DFT results

diamond cubic elemental silicon, Bi–Pt defect pair (Bi_Si–Pt_Si), charge 0, spin 1/2, about Cs symmetry, nucleus: Si with 4 Si at 2.34 to 2.36 Å, 3.61 Å from the atom with the most spin, mean of 2 alike | PBEsol on HSE06 geometries (remark: the ground state is unsure; the isotropic part lacks core polarization) | isotropic ²⁹Si hyperfine coupling a: -9.18 MHz | axial ²⁹Si hyperfine coupling b (A∥ = a + 2b): -1.97 MHz
4H-carborundum (P6_3mc, No. 186), Ga–O defect pair (Ga_Si–O_C), 4H polytype, charge 0, spin 1/2, on the hexagonal site of Si and the quasi-cubic site of C, about C1 symmetry, nucleus: Si with 4 C at 1.88 to 1.90 Å, 2.88 Å from the atom with the most spin | DD-PBE0 on HSE06 geometries (remark: the isotropic part lacks core polarization) | isotropic ²⁹Si hyperfine coupling a: -51.4 MHz | axial ²⁹Si hyperfine coupling b (A∥ = a + 2b): -1.90 MHz
β-Si3N4 (P63/m), interstitial Rh, charge -2, spin 1/2, about C3h symmetry, nucleus: Si with 4 N at 1.72 to 1.74 Å, 6.05 Å from the atom with the most spin, mean of 6 alike | PBEsol on HSE06 geometries (remark: this charge is never the stable one; the isotropic part lacks core polarization) | isotropic ²⁹Si hyperfine coupling a: -4.05 MHz | axial ²⁹Si hyperfine coupling b (A∥ = a + 2b): -0.05 MHz
zinc-blende Si0.5Ge0.5 (F-43m, No. 216), Zn-for-Si substitution (Zn_Si), an ordered alloy, charge -1, spin 1/2, about Cs symmetry, nucleus: Si with 4 Ge at 2.40 to 2.41 Å, 6.08 Å from the atom with the most spin | DFT-HSE06 (remark: probably depends on the cell's size; the isotropic part lacks core polarization) | isotropic ²⁹Si hyperfine coupling a: -7.83 MHz | axial ²⁹Si hyperfine coupling b (A∥ = a + 2b): -3.68 MHz